Simulation summary

crystal	symmetry	theory	E_form [eV/atom]
GdHIF	R-3m	r2SCAN+rVV10	-2.26
La4NiRh3	Pmm2	DFT (r2SCAN)	-0.66
ScZrGe	I4/mmm	DFT (r2SCAN)	-0.73
Zr5Co2Cu	I4/mcm	DFT (r2SCAN)	-0.13